Simulation summary

Q: What does GGA-PBEsol give for the (110) surface of CsI (space group Fm-3m) (13.5 Å film)?
A: The mean distance to the nearest neighbour is 3.753 Å, the distance between the film's outermost nuclei is 10.70 Å and the shortest distance between two atoms is 3.721 Å.

Q: What does GGA-PBEsol give for a (100)-oriented surface of tetragonal InBi (space group #129) (t_film = 9.8 Å)?
A: The mean distance to the nearest neighbour is 3.098 Å, the distance between the film's outermost nuclei is 7.220 Å and the shortest distance between two atoms is 3.093 Å.

Task: estimate the GGA-PBEsol result for a (11-20)-oriented surface of trigonal ordered HgS0.5Se0.5 (space group #156) (t_film = 4.3 Å).
Answer: mean distance to the nearest neighbour 2.461 Å, distance between the film's outermost nuclei 2.710 Å and shortest distance between two atoms 2.422 Å

Q: What does PBE+D3(BJ) give for a sheet of NbWSe4 (space group C2/m) (1 layer)?
A: The mean distance to the nearest neighbour is 2.552 Å, the height between the outermost atoms is 3.437 Å, the lattice constant a is 3.366 Å and the lattice constant b is 5.827 Å.

Q: What does GGA-PBE give for a (100)-oriented surface of orthorhombic PtNiSi2 (space group #31) (t_film = 3.5 Å)?
A: The mean distance to the nearest neighbour is 2.248 Å, the distance between the film's outermost nuclei is 1.782 Å and the shortest distance between two atoms is 2.201 Å.

Q: What does GGA-PBEsol give for a (110)-oriented surface of tetragonal RuCoAl2 (space group #123) (t_film = 6.2 Å)?
A: The mean distance to the nearest neighbour is 2.484 Å, the distance between the film's outermost nuclei is 4.171 Å and the shortest distance between two atoms is 2.419 Å.

Q: What does GGA-PBEsol give for the (100) surface of Ga5AsSb4 (space group I-4) (4.8 Å film)?
A: The mean distance to the nearest neighbour is 2.654 Å, the distance between the film's outermost nuclei is 4.151 Å and the shortest distance between two atoms is 2.465 Å.

Task: estimate the GGA-PBEsol result for a (11-20)-oriented surface of trigonal MnZnSe2 (space group #156) (t_film = 4.0 Å).
Answer: mean distance to the nearest neighbour 2.395 Å, distance between the film's outermost nuclei 2.509 Å and shortest distance between two atoms 2.373 Å

Task: estimate the PBE+D3(BJ) result for a freestanding sheet of 4H-SnS2 (thickness of 3 layers).
Answer: mean distance to the nearest neighbour 2.582 Å, height between the outermost atoms 14.66 Å and mean spacing of the layers 5.846 Å

Task: estimate the GGA-PBEsol result for a (010)-oriented surface of monoclinic FeNiB2 (space group #11) (t_film = 6.0 Å) (remark: doubtful).
Answer: mean distance to the nearest neighbour 1.910 Å, distance between the film's outermost nuclei 4.434 Å and shortest distance between two atoms 1.754 Å

Task: estimate the DFT-LDA result for a (110)-oriented surface of tetragonal Co2PdNi2 (space group #107) (t_film = 5.3 Å).
Answer: mean distance to the nearest neighbour 2.389 Å, distance between the film's outermost nuclei 3.878 Å and shortest distance between two atoms 2.329 Å

Q: What does PBE+D3(BJ) give for a freestanding sheet of monoclinic Ga6TeSe3S2 (space group #8) (thickness of 3 layers)?
A: The mean distance to the nearest neighbour is 2.439 Å, the height between the outermost atoms is 20.86 Å and the mean spacing of the layers is 7.956 Å.

Q: What does GGA-PBE give for a (11-20)-oriented surface of trigonal MgZnSSe (space group #156) (t_film = 10.1 Å)?
A: The mean distance to the nearest neighbour is 2.398 Å, the distance between the film's outermost nuclei is 8.728 Å and the shortest distance between two atoms is 2.287 Å.

Task: estimate the GGA-PBE result for a thin (001)-oriented layer of Pd (roughly 10 Å in thickness, outermost Pd sites occupied by Au).
Answer: mean distance to the nearest neighbour 2.786 Å, height between the outermost atoms 8.153 Å and distance from a replaced site to the nearest atom of the rest of the film 2.873 Å

Q: What does GGA-PBEsol give for a thin (110)-oriented layer of AuGaAl (roughly 11 Å in thickness, outermost Al sites occupied by Sn)?
A: The mean distance to the nearest neighbour is 2.580 Å, the height between the outermost atoms is 9.444 Å and the distance from a replaced site to the nearest atom of the rest of the film is 2.727 Å.

Task: estimate the GGA-PBE result for a (010)-oriented surface of orthorhombic HfSnO4 (space group #65) (t_film = 6.9 Å).
Answer: mean distance to the nearest neighbour 2.009 Å, distance between the film's outermost nuclei 6.477 Å and shortest distance between two atoms 1.943 Å

Q: What does GGA-PBEsol give for a (100)-oriented surface of orthorhombic Si2CGe (space group #31) (t_film = 10.1 Å)?
A: The mean distance to the nearest neighbour is 1.996 Å, the distance between the film's outermost nuclei is 9.680 Å and the shortest distance between two atoms is 1.804 Å.

Q: What does GGA-PBEsol give for a (11-20)-oriented surface of trigonal In3TeSeS (space group #156) (t_film = 4.1 Å)?
A: The mean distance to the nearest neighbour is 2.677 Å, the distance between the film's outermost nuclei is 2.962 Å and the shortest distance between two atoms is 2.508 Å.

Q: What does GGA-PBEsol give for a (11-20)-oriented surface of trigonal InBSb2 (space group #156) (t_film = 6.1 Å)?
A: The mean distance to the nearest neighbour is 2.293 Å, the distance between the film's outermost nuclei is 4.759 Å and the shortest distance between two atoms is 1.704 Å.

Q: What does GGA-PBE give for the (100) surface of In2AlN3 (space group Cmc21) (5.1 Å film)?
A: The mean distance to the nearest neighbour is 1.982 Å, the distance between the film's outermost nuclei is 3.225 Å and the shortest distance between two atoms is 1.922 Å.

Task: estimate the GGA-PBE result for the (110) surface of thortveitite-type Mg2As2O7 (space group C2/m) (5.2 Å film).
Answer: mean distance to the nearest neighbour 1.770 Å, distance between the film's outermost nuclei 4.291 Å and shortest distance between two atoms 1.698 Å

Q: What does GGA-PBEsol give for a (110)-oriented surface of cubic V2WTi (space group #225) (t_film = 4.3 Å)?
A: The mean distance to the nearest neighbour is 2.469 Å, the distance between the film's outermost nuclei is 2.464 Å and the shortest distance between two atoms is 2.441 Å.

Q: What does r2SCAN meta-GGA give for the (010) surface of Cd5HgS6 (space group Cm) (18.9 Å film)?
A: The mean distance to the nearest neighbour is 2.518 Å, the distance between the film's outermost nuclei is 17.10 Å and the shortest distance between two atoms is 2.466 Å.

Q: What does DFT-LDA give for a (111)-oriented surface of Ni (t_film = 5.9 Å)?
A: The mean distance to the nearest neighbour is 2.399 Å, the distance between the film's outermost nuclei is 3.901 Å and the shortest distance between two atoms is 2.399 Å.

Task: estimate the GGA-PBEsol result for a (110)-oriented surface of tetragonal CoAg (space group #129) (t_film = 3.9 Å).
Answer: mean distance to the nearest neighbour 2.455 Å and distance between the film's outermost nuclei 2.012 Å

Q: What does GGA-PBEsol give for a (11-20)-oriented surface of trigonal MgSiAs2 (space group #156) (t_film = 10.1 Å)?
A: The mean distance to the nearest neighbour is 2.364 Å, the distance between the film's outermost nuclei is 9.137 Å and the shortest distance between two atoms is 2.230 Å.

Task: estimate the r2SCAN meta-GGA result for a (10-10)-oriented surface of wurtzite GaP (space group #186) (t_film = 16.6 Å).
Answer: mean distance to the nearest neighbour 2.330 Å, distance between the film's outermost nuclei 14.81 Å and shortest distance between two atoms 2.244 Å

Task: estimate the GGA-PBE result for the (11-20) surface of Ca2NCl (space group P-3m1) (5.4 Å film).
Answer: mean distance to the nearest neighbour 2.386 Å, distance between the film's outermost nuclei 3.823 Å and shortest distance between two atoms 2.162 Å

Task: estimate the GGA-PBE result for a (0001)-oriented surface of hexagonal HfNi3 (space group #194) (t_film = 12.9 Å).
Answer: mean distance to the nearest neighbour 2.542 Å, distance between the film's outermost nuclei 10.61 Å and shortest distance between two atoms 2.485 Å

Task: estimate the GGA-PBE result for a (11-20)-oriented surface of WC-type TaC (space group #187) (t_film = 10.7 Å).
Answer: mean distance to the nearest neighbour 2.187 Å, distance between the film's outermost nuclei 8.890 Å and shortest distance between two atoms 2.048 Å

Q: What does r2SCAN meta-GGA give for a (100)-oriented surface of tetragonal ThRh2Si2 (space group #139) (t_film = 6.1 Å)?
A: The mean distance to the nearest neighbour is 2.504 Å, the distance between the film's outermost nuclei is 4.264 Å and the shortest distance between two atoms is 2.311 Å.

Q: What does GGA-PBE give for the (11-20) surface of NaNbO2 (space group P63/mmc) (4.5 Å film)?
A: The mean distance to the nearest neighbour is 2.018 Å, the distance between the film's outermost nuclei is 3.780 Å and the shortest distance between two atoms is 1.886 Å.